First-principles data

Calculations on monoclinic CuCo3Pt2 (P2/m) with PBEsol+DMFT yield a max. long-lived d moment (PM state) of 1.240 μB, a largest instantaneous d-shell moment m_inst of 1.752 μB and a quasiparticle mass renormalisation of 2.768.
Calculations on rhombohedral LaAuCuGa (R3m) with vdW-DF-cx yield a mean atomic volume of 20 Å³ per atom.